Computed values

| compound | space group | system | method | result | experiment |
|---|---|---|---|---|---|
| hexagonal CdCsBr₃ | - | - | r2SCAN+rVV10 | crystal density 4.79 g/cm^3; energy above the convex hull of competing phases -19 meV atom⁻¹; cohesive energy per atom 2.81 eV/atom | density 4.77 g/cm³ (hexagonal) |
| rhombohedral Sn₂₃Rh₃₆Ru | R3 | - | r2SCAN | crystal density 10.20 g/cm^3; energy above the convex hull of competing phases 103 meV atom⁻¹; cohesive energy per atom 4.92 eV/atom; electronic DOS g(EF) 0.34 per eV per atom | - |
| orthorhombic ZnPd₃La₄ | Pmm2 | - | r2SCAN | crystal density 7.46 g/cm^3; energy above the convex hull of competing phases 15 meV atom⁻¹; cohesive energy per atom 4.39 eV/atom; electronic DOS g(EF) 0.78 per eV per atom | - |
| Cu2CdGeTe4 | I-42m | - | r2SCAN+rVV10 | crystal density 6.06 g/cm^3; energy above the convex hull of competing phases 13 meV atom⁻¹; cohesive energy per atom 3.16 eV/atom | density 6.05 g/cm³ (tetragonal) |
| scheelite-type W₂NdNaO₈ | I4̄ | - | r2SCAN | crystal density 6.85 g/cm^3; energy above the convex hull of competing phases -30 meV atom⁻¹ | - |
| monoclinic Bi₂Ba₃Se₆ | C2/m | - | r2SCAN+rVV10 | crystal density 6.08 g/cm^3; energy above the convex hull of competing phases 60 meV atom⁻¹; cohesive energy per atom 4.02 eV/atom | - |
| BaZn2(AsO4)2 | P21/c | - | r2SCAN | crystal density 4.36 g/cm^3; energy above the convex hull of competing phases -26 meV atom⁻¹; cohesive energy per atom 4.46 eV/atom | - |
| orthorhombic Bi₂GeO₅ | Cmc2₁ | - | r2SCAN | crystal density 8.09 g/cm^3; cohesive energy per atom 4.36 eV/atom | - |
| Pd30In2Bi8P | P4/mmm | no spin | r2SCAN | crystal density 12.12 g/cm^3; cohesive energy per atom 3.93 eV/atom; electronic DOS g(EF) 0.399 per eV per atom | - |
| trigonal W₅SiB₁₈ | P3m1 | - | r2SCAN | crystal density 8.72 g/cm^3; energy above the convex hull of competing phases 131 meV atom⁻¹; cohesive energy per atom 6.63 eV/atom; electronic DOS g(EF) 0.09 per eV per atom | - |
| Ag24TcP7Te32 | P1 | - | r2SCAN+rVV10 | crystal density 6.27 g/cm^3; energy above the convex hull of competing phases 119 meV atom⁻¹; cohesive energy per atom 2.90 eV/atom | - |
| monoclinic Ta₁₂Li₃O₃₁ | Pm | - | r2SCAN | crystal density 7.60 g/cm^3; energy above the convex hull of competing phases 61 meV atom⁻¹; cohesive energy per atom 7.07 eV/atom; electronic DOS g(EF) 0.01 per eV per atom | - |
| tetragonal Al₂CTe | I4̄2d | - | r2SCAN | crystal density 4.31 g/cm^3; energy above the convex hull of competing phases 106 meV atom⁻¹; cohesive energy per atom 4.53 eV/atom | - |
| tetragonal Er₄SiSe₃ | I4/mmm | - | r2SCAN+rVV10 | crystal density 8.44 g/cm^3; energy above the convex hull of competing phases -5 meV atom⁻¹; electronic DOS g(EF) 0.31 per eV per atom | - |
| cubic InMg₃N | Pm3̄m | - | HSE06 | crystal density 4.03 g/cm^3; energy above the convex hull of competing phases 125 meV atom⁻¹ | - |
| tetragonal ordered MgSn₀.₅Si₀.₅As₂ | I4̄ | - | r2SCAN+rVV10 | crystal density 4.08 g/cm^3; energy above the convex hull of competing phases 3 meV atom⁻¹; cohesive energy per atom 3.42 eV/atom | - |